{"formula": "molybdenum disilicide", "sg": "I4/mmm", "case": "interstitial aluminum (Al_{i}) diffusion", "xc": "r²SCAN", "magnetic moment of Al (in the lowest state) [μB]": 0.0, "relaxation volume (in the lowest state) [Å³]": 20.9, "shortest Al-Si distance (in the lowest state) [Å]": 2.50, "shortest Al-Mo distance (in the lowest state) [Å]": 2.58}